| crystal | symmetry | theory | volume [Å³/atom] |
|---|---|---|---|
| BaGe3O4 | P-62c | r2SCAN | 17.0 |